Computed values

an extra B atom in amorphous Ti35Al15N50, in one cell, at the highest saddle of the easiest endless path, with nearby atoms N 1.37, Ti 2.00, Ti 2.06, Ti 2.18, Ti 2.40 Å away | DFT-r2SCAN (remark: a learned potential made the glass) | Bader atomic charge q(B): 0.21 e | approximate partial atomic volume of boron: 13.6 Å³ | cell magnetic moment with B minus without B: -0.69 μB | largest single-atom displacement in the host matrix (species: Ti): 0.54 Å
BN (space group F-43m), Mg on B's site next to Si on B's site, charge 0 | DFT-r2SCAN | mean QTAIM charge q(B) of 6 atoms 3.4 Å from the centre of the defect: 2.20 e | Bader partial charge q on one boron atom lying 3.8 Å from the defect center: 2.20 e | Bader partial charge q on one boron atom lying 3.9 Å from the defect center: 2.20 e